Crystal & Space group & Method & Result \\
\hline
Zn2GaSiAs4 & I-42m & DFT (r2SCAN) & electrons per atom (filled shells, Zn 3d) 10; band centre from the Fermi level (filled shells, Zn 3d) -6.84 eV; electrons per atom (filled shells, Ga 4s) 1.1; band centre from the Fermi level (filled shells, Ga 4s) -7.05 eV; electrons per atom (filled shells, Ga 4p) 1.9; electrons per atom (filled shells, Si 3p) 2.4 \\
TiVBi & I4/mmm & r²SCAN+rVV10 & electrons per atom (filled shells, Bi 6p) 3.4; band centre from the Fermi level (filled shells, Bi 6p) -2.74 eV \\
MgAg4Ga & P4/mmm & DFT (r2SCAN) & electrons per atom (filled shells, Ag 4d) 9.8; band centre from the Fermi level (filled shells, Ag 4d) -5.10 eV; electrons per atom (filled shells, Ga 4s) 1.4; band centre from the Fermi level (filled shells, Ga 4s) -6.23 eV; electrons per atom (filled shells, Ga 4p) 2.4; band centre from the Fermi level (filled shells, Ga 4p) -3.67 eV \\
Ga2GeBr8 & C2/m & r²SCAN+rVV10 & electrons per atom (filled shells, Br 4p) 5.3; band centre from the valence band top (filled shells, Br 4p) -2.00 eV \\
Sr3Zn2In2Ge4 & P-3m1 & DFT (r2SCAN) & electrons per atom (filled shells, Ge 4s) 1.6; band centre from the Fermi level (filled shells, Ge 4s) -8.56 eV; electrons per atom (filled shells, Ge 4p) 3.8; band centre from the Fermi level (filled shells, Ge 4p) -2.44 eV \\
Mg4ZrRh5 & P4/mmm & DFT (r2SCAN) & electrons per atom (filled shells, Zr 4d) 2.9; band centre from the Fermi level (filled shells, Zr 4d) -3.14 eV; electrons per atom (filled shells, Rh 4d) 8.7; band centre from the Fermi level (filled shells, Rh 4d) -2.11 eV \\
CaRhAs & I4/mmm & DFT (r2SCAN) & electrons per atom (filled shells, Rh 4d) 8.4; band centre from the Fermi level (filled shells, Rh 4d) -2.76 eV; electrons per atom (filled shells, As 4s) 1.7; band centre from the Fermi level (filled shells, As 4s) -11.74 eV; electrons per atom (filled shells, As 4p) 4.1; band centre from the Fermi level (filled shells, As 4p) -3.75 eV \\
Y3FeGe3 & C2/m & DFT (r2SCAN) & electrons per atom (filled shells, Y 4d) 2.1; band centre from the Fermi level (filled shells, Y 4d) -2.08 eV; electrons per atom (filled shells, Fe 3d) 6.7; band centre from the Fermi level (filled shells, Fe 3d) -2.53 eV; electrons per atom (filled shells, Ge 4s) 1.4; band centre from the Fermi level (filled shells, Ge 4s) -8.73 eV \\
KNa3Pa4O12 & Im-3 & DFT (r2SCAN) & electrons per atom (filled shells, K 3p) 5.9; band centre from the valence band top (filled shells, K 3p) -11.83 eV; electrons per atom (filled shells, Pa 6d) 1.6; band centre from the valence band top (filled shells, Pa 6d) -2.79 eV; electrons per atom (filled shells, Pa 5f) 1.5; band centre from the valence band top (filled shells, Pa 5f) -1.56 eV \\
HgCrPoO6 & C2/c & DFT (r2SCAN) & electrons per atom (filled shells, O 2p) 4.8; band centre from the valence band top (filled shells, O 2p) -3.18 eV \\
Li3Ac2InPb4 & P-4m2 & DFT (r2SCAN) & electrons per atom (filled shells, Ac 6d) 2.1; band centre from the Fermi level (filled shells, Ac 6d) -2.31 eV; electrons per atom (filled shells, Ac 5f) 0.4; band centre from the Fermi level (filled shells, Ac 5f) -2.95 eV; electrons per atom (filled shells, In 5s) 1.1; band centre from the Fermi level (filled shells, In 5s) -6.04 eV \\
Gd3NiSi2 & Pnma & DFT (r2SCAN) & electrons per atom (filled shells, Gd 5d) 2.1; band centre from the Fermi level (filled shells, Gd 5d) -1.98 eV; electrons per atom (filled shells, Gd 4f) 7.0; band centre from the Fermi level (filled shells, Gd 4f) -5.07 eV; electrons per atom (filled shells, Ni 3d) 8.8; band centre from the Fermi level (filled shells, Ni 3d) -1.99 eV \\
La6As2PTe3 & C2/m & r²SCAN+rVV10 & electrons per atom (filled shells, La 5d) 2.0; electrons per atom (filled shells, La 4f) 0.2; band centre from the Fermi level (filled shells, La 4f) -2.27 eV; electrons per atom (filled shells, As 4s) 1.5; band centre from the Fermi level (filled shells, As 4s) -10.55 eV; electrons per atom (filled shells, As 4p) 3.8 \\
Sc4Ru3Rh & I4/mmm & DFT (r2SCAN) & electrons per atom (filled shells, Sc 3d) 1.8; band centre from the Fermi level (filled shells, Sc 3d) -1.93 eV; electrons per atom (filled shells, Ru 4d) 7.6; band centre from the Fermi level (filled shells, Ru 4d) -1.69 eV; electrons per atom (filled shells, Rh 4d) 8.4; band centre from the Fermi level (filled shells, Rh 4d) -2.44 eV \\
CaCo2Ga & R-3m & DFT (r2SCAN) & electrons per atom (filled shells, Co 3d) 7.9; band centre from the Fermi level (filled shells, Co 3d) -2.38 eV; electrons per atom (filled shells, Ga 4s) 1.4; band centre from the Fermi level (filled shells, Ga 4s) -7.08 eV; electrons per atom (filled shells, Ga 4p) 3.0; band centre from the Fermi level (filled shells, Ga 4p) -2.82 eV \\
Hg3ZrS2Cl6 & P2_1/c & r²SCAN+rVV10 & electrons per atom (filled shells, Hg 5d) 9.9; band centre from the valence band top (filled shells, Hg 5d) -5.52 eV; electrons per atom (filled shells, Zr 4d) 2.4; electrons per atom (filled shells, S 3p) 4.7; band centre from the valence band top (filled shells, S 3p) -2.14 eV; electrons per atom (filled shells, Cl 3p) 5.5 \\
Ni3FeTe4 & P-43m & DFT (r2SCAN) & electrons per atom (filled shells, Ni 3d) 8.9; band centre from the Fermi level (filled shells, Ni 3d) -1.87 eV; electrons per atom (filled shells, Fe 3d) 6.7; band centre from the Fermi level (filled shells, Fe 3d) -3.14 eV; electrons per atom (filled shells, Te 5s) 1.8; band centre from the Fermi level (filled shells, Te 5s) -11.86 eV \\
Tl2SnClF5 & I4mm & r²SCAN+rVV10 & electrons per atom (filled shells, Sn 5p) 0.8; band centre from the valence band top (filled shells, Sn 5p) -4.30 eV; electrons per atom (filled shells, Cl 3p) 5.3; band centre from the valence band top (filled shells, Cl 3p) -1.44 eV; electrons per atom (filled shells, F 2p) 5.6; band centre from the valence band top (filled shells, F 2p) -2.90 eV \\
Cs3Rb2ReO6 & C2/m & DFT (r2SCAN) & electrons per atom (filled shells, Cs 5p) 5.9; band centre from the valence band top (filled shells, Cs 5p) -8.02 eV; electrons per atom (filled shells, Rb 4p) 6.0; band centre from the valence band top (filled shells, Rb 4p) -9.93 eV; electrons per atom (filled shells, Re 5d) 3.9; band centre from the valence band top (filled shells, Re 5d) -4.10 eV \\
TlSb3F18 & P-3 & r²SCAN+rVV10 & electrons per atom (filled shells, Tl 6s) 0.6; band centre from the valence band top (filled shells, Tl 6s) -5.33 eV; electrons per atom (filled shells, Tl 6p) 0.5; band centre from the valence band top (filled shells, Tl 6p) -3.32 eV; electrons per atom (filled shells, Sb 5s) 0.6; band centre from the valence band top (filled shells, Sb 5s) -6.77 eV \\
Zr2AsSe2 & R-3m & r²SCAN+rVV10 & electrons per atom (filled shells, Zr 4d) 2.9; electrons per atom (filled shells, As 4s) 1.5; band centre from the Fermi level (filled shells, As 4s) -11.99 eV; electrons per atom (filled shells, As 4p) 3.8; band centre from the Fermi level (filled shells, As 4p) -4.06 eV; electrons per atom (filled shells, Se 4p) 4.5 \\
FeAuSb6 & C2/m & r²SCAN+rVV10 & electrons per atom (filled shells, Sb 5p) 3.3; band centre from the Fermi level (filled shells, Sb 5p) -3.63 eV \\
C12H8AgF6N6P & P-1 & r²SCAN+rVV10 & electrons per atom (filled shells, Ag 4d) 9.8; band centre from the valence band top (filled shells, Ag 4d) -2.79 eV; electrons per atom (filled shells, C 2p) 2.4; band centre from the valence band top (filled shells, C 2p) -5.95 eV; electrons per atom (filled shells, P 3p) 0.8; band centre from the valence band top (filled shells, P 3p) -9.35 eV \\
Rb2Na3IO6 & C2/m & DFT (r2SCAN) & electrons per atom (filled shells, Rb 4p) 5.9; band centre from the valence band top (filled shells, Rb 4p) -9.73 eV; electrons per atom (filled shells, I 5p) 1.5; band centre from the valence band top (filled shells, I 5p) -5.34 eV; electrons per atom (filled shells, O 2p) 5.1; band centre from the valence band top (filled shells, O 2p) -1.69 eV \\